1. monoclinic Cl2 P3 Zn1 in #3: hybrid DFT (HSE06) computed band gap 2.62 eV